Simulation summary

[HSE06] Sr2Cu(010) in C2/m, monoclinic, film 8.6 angstroms in thickness (remark: doubtful: it includes the strain energy of another functional's geometry): surface energy = 0.5 J m-2
[r²SCAN+SOC] TaNbMo2(010) in Cmm2, orthorhombic, film 6.9 angstroms in thickness: mean density of states in a window of roughly ±0.2 eV centred on E_F = 0.942 states/eV per atom
[PBEsol] Al6AsSb5(100) in C2, monoclinic, film 6.4 angstroms in thickness: surface energy = 0.7 J m-2
[r2SCAN] strontium orthosilicate (Sr2SiO4) in Fddd, orthorhombic (remark: doubtful): hole conductivity effective mass (directional harmonic mean) = 2.214 m₀
[PBEsol] BaNiO3 in P63mc, Ti substituting for Ba, 1 in 6: total spin moment m_s of the cell = 1.998 Bohr magnetons, largest atomic spin magnetic moment = 0.437 Bohr magnetons
[r²SCAN+SOC] Ti2Bi(100) in I4/mmm, tetragonal, film 10.2 angstroms in thickness: mean density of states in a window of roughly ±0.2 eV centred on E_F = 1.383 states/eV per atom
[HISS] TiCo4Ge6(001) in I-42m, tetragonal, film 12.7 angstroms in thickness: mean density of states in a window of roughly ±0.2 eV centred on E_F = 0.318 states/eV per atom
[PBEsol] rock-salt SnSe in Fm-3m, Pb substituting for Sn, 1 in 16: energy of substitution = -0.2 eV
[r2SCAN] tetragonal perovskite strontium zirconate: ΔE_f = -3.6 eV/atom [expt.: SrZrO3 (Pnma): formation enthalpy -1767.3 kJ/mol (298 K)]
[EAM (force field)] Ta2Pt in I4/mmm, tetragonal (remark: doubtful: it relaxed to a cell whose proportions differ from the given one's by over 8%): C11 = 344.8 GPa, C12 = 69.08 GPa, C13 = 151.1 GPa, C33 = 226.7 GPa, C44 = 40.28 GPa
[PET-OMat-S (machine-learned potential)] Au3Al2 in Pnma, orthorhombic: lowest ω_opt(Γ) (< 0 if imaginary) = 32.90 cm⁻¹
[PBEsol] Tl6SI4 in P4/mnc, tetragonal, neutral vacant Tl site (Va_Tl) (site 1 of 2), 44-atom supercell, elemental reference states: ΔE_f = 1.5 eV
[r²SCAN+SOC] AgInSn3(001) in C2/m, monoclinic, film 5.8 angstroms in thickness (remark: doubtful): mean density of states in a window of roughly ±0.2 eV centred on E_F = 0.377 states/eV per atom
[PBEsol] NiRu7 in P-6m2, hexagonal: ΔE_f = 0.1 eV/atom
[HISS] Cs2RbOCl in Cmcm, orthorhombic: calculated width of the largest electronic gap close to E_F = 2.952 eV, calculated E_LUMO − E_HOMO = 2.952 eV
[LDA] NaScS2 in R-3m (remark: doubtful: it includes the strain energy of another functional's geometry): ΔE_f = -1.9 eV/atom